{"formula": "InTaNi₂", "sg": "#123", "case": "constrained to the AlTaNi₂ lattice", "xc": "DFT-r2SCAN", "mean distance to the nearest neighbour [Å]": 2.570, "mean distance from the In site to its 8 nearest neighbours [Å]": 2.569}
{"formula": "Sr₃Ga₃Ge₂TaO₁₄", "sg": "#150", "case": "(0001)-plane biaxial strain: +3%, cell clamped out of plane", "xc": "DFT-HSE06", "mean distance to the nearest neighbour [Å]": 1.908, "shortest distance from Ge to its first shell of neighbours [Å]": 1.715, "longest distance from Ge to its first shell of neighbours [Å]": 1.777}
{"formula": "SrCuPb", "sg": "P63/mmc", "case": "on the lattice of SrCuGe", "xc": "DFT-PBEsol", "mean distance to the nearest neighbour [Å]": 2.699, "mean distance from the Pb site to its 3 nearest neighbours [Å]": 2.390}
{"formula": "LaPtAlO₆", "sg": "#149", "case": "(10-10)-plane biaxial strain: -3%, cell clamped out of plane", "xc": "DFT-r2SCAN", "mean distance to the nearest neighbour [Å]": 1.929, "shortest distance from La to its first shell of neighbours [Å]": 2.356, "longest distance from La to its first shell of neighbours [Å]": 2.386}
{"formula": "CaPd₂SiP", "sg": "#107", "case": "uniaxial strain ∥ [100]: +1%, transverse dimensions constant", "xc": "DFT-r2SCAN", "mean distance to the nearest neighbour [Å]": 2.501, "shortest distance from Si to its first shell of neighbours [Å]": 2.242, "longest distance from Si to its first shell of neighbours [Å]": 2.454}
{"formula": "ordered YGa₀.₅Al₀.₅N₂", "sg": "#12", "case": "constrained to the Y₂ScAlN₄ lattice", "xc": "DFT-r2SCAN", "mean distance to the nearest neighbour [Å]": 2.254, "mean distance from the Ga site to its 6 nearest neighbours [Å]": 2.254}
{"formula": "r-boron nitride", "case": "shear strain of +3% between the [1-100] and [11-20] directions", "xc": "r²SCAN+rVV10", "mean distance to the nearest neighbour [Å]": 1.433, "shortest distance from B to its first shell of neighbours [Å]": 1.433, "longest distance from B to its first shell of neighbours [Å]": 1.455}
{"formula": "dibarium trisilicate (Ba₂Si₃O₈)", "sg": "#4", "case": "(001)-plane biaxial strain: +1.5%, cell clamped out of plane", "xc": "DFT-r2SCAN", "mean distance to the nearest neighbour [Å]": 1.779, "shortest distance from O to its first shell of neighbours [Å]": 1.582, "longest distance from O to its first shell of neighbours [Å]": 1.672}
{"formula": "TiNi₂Si₆", "sg": "#71", "case": "(010)-plane biaxial strain: +2%, cell clamped out of plane", "xc": "DFT-r2SCAN", "mean distance to the nearest neighbour [Å]": 2.404, "shortest distance from Si to its first shell of neighbours [Å]": 2.352, "longest distance from Si to its first shell of neighbours [Å]": 2.846}
{"formula": "yttrium monosulphide (YS)", "sg": "#225", "case": "constrained to the LaS lattice", "xc": "DFT-PBEsol", "mean distance to the nearest neighbour [Å]": 2.902, "mean distance from the Y site to its 6 nearest neighbours [Å]": 2.902}
{"formula": "Au2Ge", "sg": "Fm-3m", "xc": "DFT-r2SCAN", "mean distance to the nearest neighbour [Å]": 2.660, "lattice constant a [Å]": 6.143, "mean distance from the Ge site to its 8 nearest neighbours [Å]": 2.660}
{"formula": "ordered Mg₁.₅Hg₀.₅Au", "sg": "#123", "case": "constrained to the Mg₃IrAu₂ lattice", "xc": "DFT-r2SCAN", "mean distance to the nearest neighbour [Å]": 2.755, "mean distance from the Hg site to its 8 nearest neighbours [Å]": 2.868}
{"formula": "LiBa₄Bi₃O₁₂", "sg": "#229", "case": "constrained to the LiBa₄Ta₃O₁₂ lattice", "xc": "DFT-HSE06", "mean distance to the nearest neighbour [Å]": 2.194, "mean distance from the Bi site to its 6 nearest neighbours [Å]": 2.029}
{"formula": "RaIrPdSe₆", "sg": "#187", "xc": "DFT-r2SCAN", "mean distance to the nearest neighbour [Å]": 2.612, "mean distance from the Pd site to its 6 nearest neighbours [Å]": 2.517}
{"formula": "Zr₂Ru₆C", "sg": "#225", "case": "constrained to the Ti₂Ru₆C lattice", "xc": "DFT-r2SCAN", "mean distance to the nearest neighbour [Å]": 2.182, "mean distance from the Zr site to its 12 nearest neighbours [Å]": 2.765}
{"formula": "K5AgO2Se", "sg": "P4/mmm", "case": "+2% uniaxial strain along [001], other dimensions held", "xc": "DFT-HSE06", "mean distance to the nearest neighbour [Å]": 2.551, "shortest distance from O to its first shell of neighbours [Å]": 2.023, "longest distance from O to its first shell of neighbours [Å]": 2.023}
{"formula": "YScSe₂O₆F₂", "sg": "#6", "case": "(010)-plane biaxial strain: +1.6%, cell clamped out of plane", "xc": "DFT-r2SCAN", "mean distance to the nearest neighbour [Å]": 1.853, "shortest distance from Y to its first shell of neighbours [Å]": 2.156, "longest distance from Y to its first shell of neighbours [Å]": 2.379}
{"formula": "ordered InAs₀.₄Sb₀.₆", "sg": "#71", "case": "constrained to the In₅P₂Sb₃ lattice", "xc": "DFT-r2SCAN", "mean distance to the nearest neighbour [Å]": 2.861, "mean distance from the As site to its 6 nearest neighbours [Å]": 2.852}
{"formula": "ordered Sn₁.₅Ge₁.₅Cl₈", "sg": "#1", "case": "uniaxial strain ∥ [100]: +4.5%, transverse dimensions constant", "xc": "r²SCAN+rVV10", "mean distance to the nearest neighbour [Å]": 2.361, "shortest distance from Ge to its first shell of neighbours [Å]": 2.180, "longest distance from Ge to its first shell of neighbours [Å]": 2.517}
{"formula": "V₂NbGa₂", "sg": "#127", "case": "uniaxial strain ∥ [110]: -2.4%, transverse dimensions constant", "xc": "DFT-r2SCAN", "mean distance to the nearest neighbour [Å]": 2.477, "shortest distance from Nb to its first shell of neighbours [Å]": 2.626, "longest distance from Nb to its first shell of neighbours [Å]": 3.237}
{"formula": "Zr₂SnS₂Se₄", "sg": "#156", "case": "constrained to the Zr₂TiS₂Se₄ lattice", "xc": "r²SCAN+D3(BJ)", "mean distance to the nearest neighbour [Å]": 2.629, "mean distance from the Sn site to its 6 nearest neighbours [Å]": 2.666}
{"formula": "ZrPd₂Ge₃", "sg": "#139", "case": "constrained to the ZrNi₂Ge₃ lattice", "xc": "DFT-r2SCAN", "mean distance to the nearest neighbour [Å]": 2.404, "mean distance from the Pd site to its first shell of neighbours [Å]": 2.335}
{"formula": "K2TiN2", "sg": "P-3m1", "case": "+2.4% biaxial strain in the (0001) plane, other dimensions held", "xc": "DFT-r2SCAN", "mean distance to the nearest neighbour [Å]": 2.337, "shortest distance from K to its first shell of neighbours [Å]": 2.623, "longest distance from K to its first shell of neighbours [Å]": 2.623}
{"formula": "PdTeI₂", "sg": "#11", "case": "shear strain of +0.75% between the [100] and [010] directions", "xc": "r²SCAN+D3(BJ)", "remark": "doubtful: this method may have relaxed the cell to another structure than the given one", "mean distance to the nearest neighbour [Å]": 2.784, "shortest distance from Pd to its first shell of neighbours [Å]": 2.608, "longest distance from Pd to its first shell of neighbours [Å]": 2.853}
{"formula": "TiSn₂S₄Se₂", "sg": "#164", "case": "constrained to the HfSn₂S₄Se₂ lattice", "xc": "r²SCAN+D3(BJ)", "mean distance to the nearest neighbour [Å]": 2.575, "mean distance from the Ti site to its 6 nearest neighbours [Å]": 2.492}
{"formula": "Ba6ZrO8", "sg": "Fm-3m", "case": "+2.25% shear strain between [110] and [001]", "xc": "DFT-HSE06", "mean distance to the nearest neighbour [Å]": 2.437, "shortest distance from Zr to its first shell of neighbours [Å]": 2.154, "longest distance from Zr to its first shell of neighbours [Å]": 2.155}
{"formula": "MoPt₅", "sg": "#123", "case": "constrained to the CrPt₅ lattice", "xc": "DFT-PBEsol", "mean distance to the nearest neighbour [Å]": 2.702, "mean distance from the Mo site to its 12 nearest neighbours [Å]": 2.699}
{"formula": "RuCuF₆", "sg": "#163", "case": "constrained to the RuAgF₆ lattice", "xc": "DFT-r2SCAN", "mean distance to the nearest neighbour [Å]": 1.940, "mean distance from the Cu site to its 6 nearest neighbours [Å]": 2.140}
{"formula": "Gd₃AsO₇", "sg": "#20", "case": "constrained to the Gd₃NbO₇ lattice", "xc": "DFT-PBEsol", "mean distance to the nearest neighbour [Å]": 2.057, "mean distance from the As site to its 6 nearest neighbours [Å]": 1.904}
{"formula": "Cd3Be2STe4", "sg": "Cm", "case": "+1.5% shear strain between [010] and [100]", "xc": "DFT-HSE06", "mean distance to the nearest neighbour [Å]": 2.476, "shortest distance from Cd to its first shell of neighbours [Å]": 2.562, "longest distance from Cd to its first shell of neighbours [Å]": 2.864}
{"formula": "ordered Sn₀.₅Si₀.₁₂₅Ge₀.₃₇₅", "sg": "#160", "case": "uniaxial strain ∥ [0001]: +1.5%, transverse dimensions constant", "xc": "DFT-r2SCAN", "mean distance to the nearest neighbour [Å]": 2.606, "shortest distance from Si to its first shell of neighbours [Å]": 2.585, "longest distance from Si to its first shell of neighbours [Å]": 2.634}
{"formula": "C18H14O2Se2", "sg": "P-1", "case": "+1.5% biaxial strain in the (010) plane, other dimensions held", "xc": "r²SCAN+D3(BJ)", "mean distance to the nearest neighbour [Å]": 1.174, "shortest distance from C to its first shell of neighbours [Å]": 1.083, "longest distance from C to its first shell of neighbours [Å]": 1.418}